Calculated properties

AgCu9 (space group P4/m), (110) surface, 12.2 Å film by PBEsol+D3 (remark: doubtful: it includes the strain energy of another functional's geometry) => surface energy 2.82 J/m²
Al₂CuAu₆ (space group Fmmm, No. 69), (010) surface plane, 11.2 Å slab by BEEF-vdW (remark: doubtful: it includes the strain energy of another functional's geometry) => surface energy 0.70 J/m²
CdCsAs (space group P4/nmm, No. 129), (100) surface plane, 6.9 Å slab by PBEsol => surface energy 0.39 J/m²
Cu₄Au (space group Immm, No. 71), (010) surface plane, 3.5 Å slab by PET-OMat-S (machine-learned potential) => surface energy 1.42 J/m² [observed: Cu0.8Au0.2 (alloy): mean surface energy = 1.16 J/m² (1123 K)]